Calculated properties

ωB97M-V/SMD//B3LYP-D4 with no outer waters run on [Mn(C2O4)(H2O)4]⁺(aq), octahedral, quintet, ligand bound by 2 carboxyl O; ligand, in any protonation state: oxalate finished: Mn–ligand Wiberg bond order (carboxyl O donor) = 0.50, lowest Mn–O(H2O) WBI = 0.16, greatest Mn–O_w Wiberg index among the water ligands = 0.28